* Eu4Pt [P2/m, no. 10]: AM05+U net moment 5.80 μB/atom
* MnRh2Al3 [P4/mmm], +0.75% biaxial strain in the (001) plane: hybrid DFT (HSE06) net moment 0.53 μB/atom
* CuRuCo4Ni4 [P2/m, no. 10]: hybrid DFT (HSE06) (remark: doubtful: the cell isn't fully relaxed) net moment 1.18 μB/atom
* WVTe4 [R3m, no. 160], constrained to the WMoTe4 lattice: hybrid DFT (HSE06) net moment 0.17 μB/atom
* GdCuO2 [P63/mmc, no. 194]: DFT (r2SCAN) net moment 1.75 μB/atom
* FeC2N2S2 [P-1, no. 2]: hybrid DFT (HSE06) net moment 0.00 μB/atom
* GdAgO2 [R-3m, no. 166]: SOGGA net moment 1.75 μB/atom
* rhombohedral LaFeO3, +2.4% (0001) biaxial strain, out-of-plane dimension fixed: BEEF-vdW net moment 0.79 μB/atom; vs measured: unstrained LaFeO3 (orthorhombic perovskite, Pnma): saturation moment per atom = 0.0088 μB (single crystal, in a saturating field, weak ferromagnetic moment of canted antiferromagnet)